Simulation summary

| formula | symmetry | system | theory | remark | surface energy [J/m2] |
|---|---|---|---|---|---|
| Na5Ca2LaN2 | P-3m1 | (0001) surface | r²SCAN+rVV10 | - | 0.27 |
| Zn2GeSiN4 (112) | I-4 | - | r2SCAN | may be polar | 2.67 |